Simulation summary

Q: What does DFT-HSE06 give for RbAuF6 (R-3)?
A: The calculated band gap is 4.56 eV.

Q: What does DFT-PBEsol give for AlFe₁₄Mn (Cmmm) (ε = +1.5% along [001], all other strain components zero)?
A: The net magnetic moment is 1.92 μB/atom.